Simulation summary

Compound  System  Method  Remark  Result
gas-phase reaction TeCl2 + H2O → TeCl(OH) + HCl  -  transition-state theory on CCSD(T)//PBE0-D3(BJ)  not checked against measurements; the barrier from the reactants' complex may be much higher  log10 of the pseudo-first-order rate constant in s⁻¹ at 100 Pa of co-reactant and 200 °C -4.0; log10 of the pseudo-first-order rate constant in s⁻¹ at 100 Pa of co-reactant and 300 °C -2.8; log10 of the pseudo-first-order rate constant in s⁻¹ at 100 Pa of co-reactant and 400 °C -2.0
gas-phase reaction TiCl4 + H2 → TiHCl3 + HCl  -  transition-state theory on r²SCAN-D4//PBE0-D3(BJ)  not checked against measurements; the saddle lies below the separated products  log10 of the pseudo-first-order rate constant in s⁻¹ at 100 Pa of co-reactant and 200 °C -14.2; log10 of the pseudo-first-order rate constant in s⁻¹ at 100 Pa of co-reactant and 300 °C -10.9; log10 of the pseudo-first-order rate constant in s⁻¹ at 100 Pa of co-reactant and 400 °C -8.5
gas-phase reaction TiCp(NMe2)3 + H2 → TiH(NMe2)3 + CpH  -  transition-state theory on ωB97M(2)//PBE0-D3(BJ)  not checked against measurements  log10 of the pseudo-first-order rate constant in s⁻¹ at 100 Pa of co-reactant and 200 °C -19.0; log10 of the pseudo-first-order rate constant in s⁻¹ at 100 Pa of co-reactant and 300 °C -15.0; log10 of the pseudo-first-order rate constant in s⁻¹ at 100 Pa of co-reactant and 400 °C -12.2
the gas-phase reaction Co(MeCp)(cod) + NH3 → Co(NH2)(cod) + MeCpH  cod: 1,5-cyclooctadiene  transition-state theory on PBE0-D3(BJ)  not checked against measurements; the products need a change of spin; the barrier from the reactants' complex may be much higher  log10 of the pseudo-first-order rate constant in s⁻¹ at 100 Pa of co-reactant and 200 °C -18.8; log10 of the pseudo-first-order rate constant in s⁻¹ at 100 Pa of co-reactant and 300 °C -15.0; log10 of the pseudo-first-order rate constant in s⁻¹ at 100 Pa of co-reactant and 400 °C -12.4
gas-phase reaction NiF2 + SiH4 → NiHF + SiH3F  -  transition-state theory on r²SCAN-D4//PBE0-D3(BJ)  not checked against measurements; oxidative addition wasn't searched  log10 of the pseudo-first-order rate constant in s⁻¹ at 100 Pa of co-reactant and 200 °C 4.5; log10 of the pseudo-first-order rate constant in s⁻¹ at 100 Pa of co-reactant and 300 °C 4.4; log10 of the pseudo-first-order rate constant in s⁻¹ at 100 Pa of co-reactant and 400 °C 4.4
gas-phase reaction TaBr5 + SiH4 → TaHBr4 + SiH3Br  -  transition-state theory on PBE0-D3(BJ)  not checked against measurements  log10 of the pseudo-first-order rate constant in s⁻¹ at 100 Pa of co-reactant and 200 °C -4.0; log10 of the pseudo-first-order rate constant in s⁻¹ at 100 Pa of co-reactant and 300 °C -2.8; log10 of the pseudo-first-order rate constant in s⁻¹ at 100 Pa of co-reactant and 400 °C -2.0
gas-phase reaction PH2(tBu) + NH3 → PH(tBu)(NH2) + H2  -  transition-state theory on r²SCAN-D4//PBE0-D3(BJ)  not checked against measurements; the barrier from the reactants' complex may be much higher  log10 of the pseudo-first-order rate constant in s⁻¹ at 100 Pa of co-reactant and 200 °C -23.7; log10 of the pseudo-first-order rate constant in s⁻¹ at 100 Pa of co-reactant and 300 °C -19.2; log10 of the pseudo-first-order rate constant in s⁻¹ at 100 Pa of co-reactant and 400 °C -16.0
gas-phase reaction Bi(NMe2)3 + H2O → Bi(NMe2)2(OH) + HNMe2  -  transition-state theory on PBE0-D3(BJ)  not checked against measurements; the barrier from the reactants' complex may be much higher  log10 of the pseudo-first-order rate constant in s⁻¹ at 100 Pa of co-reactant and 200 °C 3.0; log10 of the pseudo-first-order rate constant in s⁻¹ at 100 Pa of co-reactant and 300 °C 3.0; log10 of the pseudo-first-order rate constant in s⁻¹ at 100 Pa of co-reactant and 400 °C 3.0
gas-phase reaction Ga(OEt)3 + NH3 → Ga(NH2)(OEt)2 + EtOH  -  transition-state theory on ωB97M(2)//PBE0-D3(BJ)  not checked against measurements; the saddle lies below the separated products; the reactants first form a complex; the barrier from the reactants' complex may be much higher  log10 of the pseudo-first-order rate constant in s⁻¹ at 100 Pa of co-reactant and 200 °C 4.3; log10 of the pseudo-first-order rate constant in s⁻¹ at 100 Pa of co-reactant and 300 °C 4.0; log10 of the pseudo-first-order rate constant in s⁻¹ at 100 Pa of co-reactant and 400 °C 3.8
the gas-phase reaction BEt3 + HF → BEt2F + C2H6  -  transition-state theory on ωB97M-V//PBE0-D3(BJ)  not checked against measurements; the barrier from the reactants' complex may be much higher  log10 of the pseudo-first-order rate constant in s⁻¹ at 100 Pa of co-reactant and 200 °C -5.5; log10 of the pseudo-first-order rate constant in s⁻¹ at 100 Pa of co-reactant and 300 °C -4.0; log10 of the pseudo-first-order rate constant in s⁻¹ at 100 Pa of co-reactant and 400 °C -3.0
gas-phase reaction WOBr4 + SiH4 → W(O)HBr3 + SiH3Br  -  transition-state theory on CCSD(T)//PBE0-D3(BJ)  not checked against measurements  log10 of the pseudo-first-order rate constant in s⁻¹ at 100 Pa of co-reactant and 200 °C -5.4; log10 of the pseudo-first-order rate constant in s⁻¹ at 100 Pa of co-reactant and 300 °C -4.0; log10 of the pseudo-first-order rate constant in s⁻¹ at 100 Pa of co-reactant and 400 °C -3.0
the gas-phase reaction SiH3(NiPr2) + H2O → SiH3(OH) + HNiPr2  -  transition-state theory on CCSD(T)//PBE0-D3(BJ)  not checked against measurements; the barrier from the reactants' complex may be much higher  log10 of the pseudo-first-order rate constant in s⁻¹ at 100 Pa of co-reactant and 200 °C -7.0; log10 of the pseudo-first-order rate constant in s⁻¹ at 100 Pa of co-reactant and 300 °C -5.5; log10 of the pseudo-first-order rate constant in s⁻¹ at 100 Pa of co-reactant and 400 °C -4.4
gas-phase reaction IrF6 + NH3 → IrF5(NH2) + HF  -  transition-state theory on ωB97M-V//PBE0-D3(BJ)  not checked against measurements; the barrier from the reactants' complex may be much higher  log10 of the pseudo-first-order rate constant in s⁻¹ at 100 Pa of co-reactant and 200 °C -3.3; log10 of the pseudo-first-order rate constant in s⁻¹ at 100 Pa of co-reactant and 300 °C -1.8; log10 of the pseudo-first-order rate constant in s⁻¹ at 100 Pa of co-reactant and 400 °C -0.7
gas-phase reaction ZrI4 + H2S → ZrI3(SH) + HI  -  transition-state theory on CCSD(T)//PBE0-D3(BJ)  not checked against measurements; the barrier from the reactants' complex may be much higher  log10 of the pseudo-first-order rate constant in s⁻¹ at 100 Pa of co-reactant and 200 °C -4.5; log10 of the pseudo-first-order rate constant in s⁻¹ at 100 Pa of co-reactant and 300 °C -3.1; log10 of the pseudo-first-order rate constant in s⁻¹ at 100 Pa of co-reactant and 400 °C -2.1
the gas-phase reaction SnMe(NMe2)3 + HF → SnMeF(NMe2)2 + HNMe2  -  transition-state theory on CCSD(T)//PBE0-D3(BJ)  not checked against measurements; the reactants first form a complex; the barrier from the reactants' complex may be much higher  log10 of the pseudo-first-order rate constant in s⁻¹ at 100 Pa of co-reactant and 400 °C 6.4
the gas-phase reaction Ca(iPr-amd)2 + H2O → Ca(OH)(iPr-amd) + HiPr-amd  iPr-amd: N,N'-diisopropylacetamidinato  transition-state theory on r²SCAN-D4//PBE0-D3(BJ)  not checked against measurements; the saddle lies below the separated products; the reactants first form a complex; the barrier from the reactants' complex may be much higher  log10 of the pseudo-first-order rate constant in s⁻¹ at 100 Pa of co-reactant and 200 °C 5.4; log10 of the pseudo-first-order rate constant in s⁻¹ at 100 Pa of co-reactant and 300 °C 6.1; log10 of the pseudo-first-order rate constant in s⁻¹ at 100 Pa of co-reactant and 400 °C 6.6
gas-phase reaction SiH2Cl2 + NH3 → SiHCl2(NH2) + H2  -  transition-state theory on ωB97M(2)//PBE0-D3(BJ)  not checked against measurements; the barrier from the reactants' complex may be much higher  log10 of the pseudo-first-order rate constant in s⁻¹ at 100 Pa of co-reactant and 200 °C -14.2; log10 of the pseudo-first-order rate constant in s⁻¹ at 100 Pa of co-reactant and 300 °C -11.2; log10 of the pseudo-first-order rate constant in s⁻¹ at 100 Pa of co-reactant and 400 °C -9.1
the gas-phase reaction MoCl4(thf)2 + H2 → MoHCl3(thf)2 + HCl  thf: tetrahydrofuran  transition-state theory on PBE0-D3(BJ)  not checked against measurements; oxidative addition wasn't searched  log10 of the pseudo-first-order rate constant in s⁻¹ at 100 Pa of co-reactant and 200 °C -9.8; log10 of the pseudo-first-order rate constant in s⁻¹ at 100 Pa of co-reactant and 300 °C -7.4; log10 of the pseudo-first-order rate constant in s⁻¹ at 100 Pa of co-reactant and 400 °C -5.7
gas-phase reaction Ga(OtBu)3 + HF → GaF(OtBu)2 + tBuOH  -  transition-state theory on r²SCAN-D4//ωB97M-V  not checked against measurements; the saddle lies below the separated products; the reactants first form a complex; the barrier from the reactants' complex may be much higher; at the collision or kT/h limit  log10 of the pseudo-first-order rate constant in s⁻¹ at 100 Pa of co-reactant and 400 °C 6.9
gas-phase reaction RuCp2 + HF → RuCpF + CpH  -  transition-state theory on ωB97M-V//PBE0-D3(BJ)  not checked against measurements; the saddle lies below the separated products; the barrier from the reactants' complex may be much higher  log10 of the pseudo-first-order rate constant in s⁻¹ at 100 Pa of co-reactant and 200 °C -17.5; log10 of the pseudo-first-order rate constant in s⁻¹ at 100 Pa of co-reactant and 300 °C -12.8; log10 of the pseudo-first-order rate constant in s⁻¹ at 100 Pa of co-reactant and 400 °C -10.0
gas-phase reaction ZrCp(NMe2)3 + HF → ZrF(NMe2)3 + CpH  -  transition-state theory on PBE0-D3(BJ)  not checked against measurements; the barrier from the reactants' complex may be much higher  log10 of the pseudo-first-order rate constant in s⁻¹ at 100 Pa of co-reactant and 200 °C -0.6; log10 of the pseudo-first-order rate constant in s⁻¹ at 100 Pa of co-reactant and 300 °C 0.0; log10 of the pseudo-first-order rate constant in s⁻¹ at 100 Pa of co-reactant and 400 °C 0.4
gas-phase reaction Ru(allyl)2(cod) + NH3 → Ru(allyl)(NH2)(cod) + propene  cod: 1,5-cyclooctadiene  transition-state theory on PBE0-D3(BJ)  not checked against measurements; the barrier from the reactants' complex may be much higher  log10 of the pseudo-first-order rate constant in s⁻¹ at 100 Pa of co-reactant and 200 °C -13.2; log10 of the pseudo-first-order rate constant in s⁻¹ at 100 Pa of co-reactant and 300 °C -10.3; log10 of the pseudo-first-order rate constant in s⁻¹ at 100 Pa of co-reactant and 400 °C -8.3
gas-phase reaction Ru(Me-amd)2 + H2O → Ru(OH)(Me-amd) + HMe-amd  Me-amd: N,N'-dimethylacetamidinato  transition-state theory on r²SCAN-D4//PBE0-D3(BJ)  not checked against measurements; the saddle lies below the separated products; the barrier from the reactants' complex may be much higher  log10 of the pseudo-first-order rate constant in s⁻¹ at 100 Pa of co-reactant and 200 °C -3.8; log10 of the pseudo-first-order rate constant in s⁻¹ at 100 Pa of co-reactant and 300 °C -1.5; log10 of the pseudo-first-order rate constant in s⁻¹ at 100 Pa of co-reactant and 400 °C 0.1
the gas-phase reaction Si3H8 + HF → SiH2(SiH3)F + SiH4  -  transition-state theory on r²SCAN-D4//PBE0-D3(BJ)  not checked against measurements; the barrier from the reactants' complex may be much higher  log10 of the pseudo-first-order rate constant in s⁻¹ at 100 Pa of co-reactant and 200 °C -11.3; log10 of the pseudo-first-order rate constant in s⁻¹ at 100 Pa of co-reactant and 300 °C -8.7; log10 of the pseudo-first-order rate constant in s⁻¹ at 100 Pa of co-reactant and 400 °C -7.0
gas-phase reaction NbCl5 + H2 → NbHCl4 + HCl  -  transition-state theory on r²SCAN-D4//PBE0-D3(BJ)  not checked against measurements; the saddle lies below the separated products  log10 of the pseudo-first-order rate constant in s⁻¹ at 100 Pa of co-reactant and 200 °C -7.2; log10 of the pseudo-first-order rate constant in s⁻¹ at 100 Pa of co-reactant and 300 °C -5.2; log10 of the pseudo-first-order rate constant in s⁻¹ at 100 Pa of co-reactant and 400 °C -3.8
gas-phase reaction VCl4 + HF → VFCl3 + HCl  -  transition-state theory on ωB97M(2)//PBE0-D3(BJ)  not checked against measurements; the barrier from the reactants' complex may be much higher  log10 of the pseudo-first-order rate constant in s⁻¹ at 100 Pa of co-reactant and 200 °C -2.4; log10 of the pseudo-first-order rate constant in s⁻¹ at 100 Pa of co-reactant and 300 °C -1.4; log10 of the pseudo-first-order rate constant in s⁻¹ at 100 Pa of co-reactant and 400 °C -0.7
gas-phase reaction MoO2(Me-amd)2 + NH3 → MoO2(NH2)(Me-amd) + HMe-amd  Me-amd: N,N'-dimethylacetamidinato  transition-state theory on ωB97M(2)//PBE0-D3(BJ)  not checked against measurements; the saddle lies below the separated products; the barrier from the reactants' complex may be much higher  log10 of the pseudo-first-order rate constant in s⁻¹ at 100 Pa of co-reactant and 200 °C -2.0; log10 of the pseudo-first-order rate constant in s⁻¹ at 100 Pa of co-reactant and 300 °C -1.5; log10 of the pseudo-first-order rate constant in s⁻¹ at 100 Pa of co-reactant and 400 °C -1.1
the gas-phase reaction RuCpEt(CO)2 + NH3 → RuEt(NH2)(CO)2 + CpH  -  transition-state theory on CCSD(T)//ωB97M-V  not checked against measurements; the saddle lies below the separated products; the barrier from the reactants' complex may be much higher  log10 of the pseudo-first-order rate constant in s⁻¹ at 100 Pa of co-reactant and 200 °C -16.9; log10 of the pseudo-first-order rate constant in s⁻¹ at 100 Pa of co-reactant and 300 °C -13.5; log10 of the pseudo-first-order rate constant in s⁻¹ at 100 Pa of co-reactant and 400 °C -11.2
gas-phase reaction Sn(tBu)(NMe2)3 + NH3 → Sn(NH2)(NMe2)3 + isobutane  -  transition-state theory on r²SCAN-D4//PBE0-D3(BJ)  not checked against measurements; the barrier from the reactants' complex may be much higher  log10 of the pseudo-first-order rate constant in s⁻¹ at 100 Pa of co-reactant and 200 °C -16.4; log10 of the pseudo-first-order rate constant in s⁻¹ at 100 Pa of co-reactant and 300 °C -13.1; log10 of the pseudo-first-order rate constant in s⁻¹ at 100 Pa of co-reactant and 400 °C -10.8
the gas-phase reaction Ru(EtCp)Me(CO)2 + NH3 → RuMe(NH2)(CO)2 + EtCpH  -  transition-state theory on r²SCAN-D4//PBE0-D3(BJ)  not checked against measurements; the saddle lies below the separated products; the barrier from the reactants' complex may be much higher  log10 of the pseudo-first-order rate constant in s⁻¹ at 100 Pa of co-reactant and 200 °C -12.7; log10 of the pseudo-first-order rate constant in s⁻¹ at 100 Pa of co-reactant and 300 °C -10.2; log10 of the pseudo-first-order rate constant in s⁻¹ at 100 Pa of co-reactant and 400 °C -8.4
gas-phase reaction HfCp2Cl2 + H2O → HfCpCl2(OH) + CpH  -  transition-state theory on PBE0-D3(BJ)  not checked against measurements; the barrier from the reactants' complex may be much higher  log10 of the pseudo-first-order rate constant in s⁻¹ at 100 Pa of co-reactant and 200 °C -5.9; log10 of the pseudo-first-order rate constant in s⁻¹ at 100 Pa of co-reactant and 300 °C -4.4; log10 of the pseudo-first-order rate constant in s⁻¹ at 100 Pa of co-reactant and 400 °C -3.3
gas-phase reaction SiMe3(NEt2) + NH3 → SiMe3(NH2) + HNEt2  -  transition-state theory on r²SCAN-D4//PBE0-D3(BJ)  not checked against measurements; the barrier from the reactants' complex may be much higher  log10 of the pseudo-first-order rate constant in s⁻¹ at 100 Pa of co-reactant and 200 °C -12.9; log10 of the pseudo-first-order rate constant in s⁻¹ at 100 Pa of co-reactant and 300 °C -10.3; log10 of the pseudo-first-order rate constant in s⁻¹ at 100 Pa of co-reactant and 400 °C -8.5